beta-N₄Si₃ (P6₃/m), Si_N–v_N center, on the N site with 3 Si neighbours at a mean 1.73 Å and the N site with 3 Si neighbours at a mean 1.74 Å, net spin 0 μB at charge +2 and 1 μB at charge +1, in a metastable form at charge +2 by HSE (remark: such values missed their lab check) → emission width at 0 K (electron capture at charge +2) 0.59 eV
wurtzite GaN, point defect Mn_Ga, net spin 4 μB at charge 0 and 5 μB at charge -1 by HISS (remark: such values missed their lab check) → emission width at 0 K (electron capture at charge 0) 0.56 eV, emission width at 0 K (hole capture at charge -1) 0.46 eV
monoclinic HfO₂ (P2₁/c), point defect Taᵢ, net spin 1 μB at charge +2 and 0 μB at charge +1 by HISS (remark: the host also self-traps holes; such values missed their lab check) → emission width at 0 K (hole capture at charge +1) 0.46 eV
α-quartz O₂Si, point defect Sb_Si, net spin 1 μB at charge 0 and 0 μB at charge -1, in a metastable form at charge 0 by DD-r2SCAN (remark: such values missed their lab check) → emission width at 0 K (electron capture at charge 0) 0.64 eV, emission width at 0 K (hole capture at charge -1) 0.61 eV
4H-SiC (P63mc), Ga on Si's site next to a vacancy of C, on the hexagonal site of Si and the quasi-cubic site of C, net spin 0 μB at charge +1 and 1 μB at charge 0 by r²SCAN (remark: such values missed their lab check) → emission width at 0 K (electron capture at charge +1) 0.35 eV, emission width at 0 K (hole capture at charge 0) 0.38 eV
diamond cubic Si (Fd-3m), interstitial Cr, net spin 5 μB at charge +1 and 4 μB at charge 0 by DD-r2SCAN (remark: such values missed their lab check) → emission width at 0 K (hole capture at charge 0) 0.07 eV